- clean (112̄0) surface of the 4H polytype of SiC, Ga atom (in C2H6Ga; bonded to 2 C, and to C of the surface) of reacted GaMe3 (split into C2H6Ga (on C) and CH3 (on Si)), 0.93 nm⁻² coverage: r2SCAN ΔSCF on r2SCAN+rVV10 geometries (remark: not checked against measurements; other products may be lower) Ga 2p3/2 binding energy shift relative to Ga bonded to 3 C in gas-phase trimethylgallium -0.50 eV, initial-state Ga 2p3/2 chemical shift relative to Ga bonded to 3 C in gaseous trimethylgallium (GaMe3) 1.54 eV, gallium 2p3/2 core-level shift, final-state component, relative to Ga bonded to 3 C in gaseous trimethylgallium (TMGa) -2.04 eV